* Li4Ta3NbO12 (R3): MACE-MPA-0 (machine-learned potential) bulk modulus 112 GPa
* Sc₂AlGa₃ (R3̄m, #166): PET-OMAD-S (machine-learned potential) bulk modulus 84 GPa
* W₃Ge₂Si₄ (C2/m, #12): MACE-MPA-0 (machine-learned potential) bulk modulus 259 GPa
* Hg₄TeS₃ (P4̄3m, #215): PET-OMat-S (machine-learned potential) bulk modulus 44 GPa